Compound & Space group & Case & Functional & Remark & Result \\
\hline
B8 barium oxide & - & vacancy on the O sublattice, at the allowed chemical potentials that minimize its formation energy & r2SCAN with HSE06 band edges & further charges may be stable & formation energy with Fermi level at valence band top (charge 0) 0.70 eV \\
monoclinic WO3 (tungsten trioxide) & P21/c, no. 14 & H dopant on an O site, Wyck. 4e, frac. coords 0.04 0.54 0.28, defect's lowest-energy growth limit & r2SCAN with HSE06 band edges & further charges may be stable & formation energy with Fermi level at valence band top (charge +1) -0.84 eV \\
PdSe & P42/mbc & Mn on Pd's site, site 8h at 0.23 0.36 0, in the growth that favours it most & r2SCAN with HSE06 band edges & further charges may be stable & formation energy with Fermi level at valence band top (charge +1) -0.17 eV \\
SrAgAsO4 & Cmcm & Gd on Ag's site, in equilibrium with the phases into which the crystal would decompose & r2SCAN with HSE06 band edges & - & formation energy with Fermi level at valence band top (charge +2) -0.79 eV \\